Computed values

With r2SCAN+SOC, we obtain for C24H26Cl2N4O12 [P2/c] a spin-orbit-induced spin splitting in the valence band of 0.00 meV, a spin-splitting parameter α of the valence band of 0.00 eV Å, an energy separation of the spin-split conduction bands of 0.00 meV and a conduction-band spin-splitting coefficient α of 0.00 eV Å.